PBEsol gives Pb3GeSn2 in Imm2 (+1.5% biaxial strain parallel to (010)) a density of states N(E) averaged over approximately E_F ± 0.2 eV of 0.205 states/eV per atom, a total energy per atom referenced to zero strain of 3.013 meV atom⁻¹ and a mean in-plane normal stress in the tension-positive convention of 1.000 GPa. PW91 predicts that CNb2 in P-3m1 has a density of states N(E) averaged over approximately E_F ± 0.2 eV of 0.478 states/eV per atom and a mean Fermi velocity ⟨v_F⟩ of 3.087 10⁵ m/s. LDA predicts that CrP in P63/mmc has a density of states N(E) averaged over approximately E_F ± 0.2 eV of 0.591 states/eV per atom. PBEsol predicts that KLaNb2O6 in P4/mmm has a density of states N(E) averaged over approximately E_F ± 0.2 eV of 0.278 states/eV per atom. PBE predicts that a sheet of NbWS4 has a density of states N(E) averaged over approximately E_F ± 0.2 eV of 0.422 states/eV per atom. PBEsol predicts that MnFeCo3Ni3 in P4mm has a density of states N(E) averaged over approximately E_F ± 0.2 eV of 1.226 states/eV per atom, a spin polarization near E_F of -1.74 % and a maximum site-projected spin moment of 2.641 Bohr magnetons. PBEsol gives PrFeNi4 in P-6m2 a density of states N(E) averaged over approximately E_F ± 0.2 eV of 2.479 states/eV per atom, a spin polarization near E_F of 40.26 % and a maximum site-projected spin moment of 2.121 Bohr magnetons. rev-vdW-DF2 predicts that MnNiSe2 in R3m (in the MnNiTe2 lattice) has a density of states N(E) averaged over approximately E_F ± 0.2 eV of 0.559 states/eV per atom, a mean Fermi velocity ⟨v_F⟩ of 3.003 10⁵ m/s, a spin polarization near E_F of 56.63 % and a maximum site-projected spin moment of 3.310 Bohr magnetons. r2SCAN gives In2TeP in Imma a density of states N(E) averaged over approximately E_F ± 0.2 eV of 0.222 states/eV per atom. SCAN predicts that Ni2InSb in Fm-3m has a density of states N(E) averaged over approximately E_F ± 0.2 eV of 0.475 states/eV per atom and a mean Fermi velocity ⟨v_F⟩ of 4.615 10⁵ m/s. LDA gives δ′-Ti2N a density of states N(E) averaged over approximately E_F ± 0.2 eV of 0.421 states/eV per atom. PBEsol predicts that ψ-Au3In2 (+2% biaxial strain parallel to (0001)) has a density of states N(E) averaged over approximately E_F ± 0.2 eV of 0.299 states/eV per atom.